[AM05] VWRu6 (P-6m2), neutral V-on-Ru antisite (site 1 of 2), 24-atom cell: density of states N(E) averaged over approximately E_F ± 0.4 eV = 1.019 states/eV per atom
[TM] hexagonal MoIr6Rh (P-6m2): density of states N(E) averaged over approximately E_F ± 0.4 eV = 1.003 states/eV per atom